Calculated properties

NbVN (P4/nmm); DFT (PBEsol); formation energy from the elements: -0.99 eV atom⁻¹
Tl4TiSnO6 (Pmn2_1); r2SCAN+U; formation energy from the elements: -1.68 eV atom⁻¹
TaNb3C4 (Cmmm); DFT (PBEsol); formation energy from the elements: -0.64 eV atom⁻¹
anatase HfO2 (I41/amd); hybrid DFT (HSE06); formation energy from the elements: -3.63 eV atom⁻¹; vs experiment: HfO2 (phase not stated): formation enthalpy = -271.5 kcal/mol (298 K)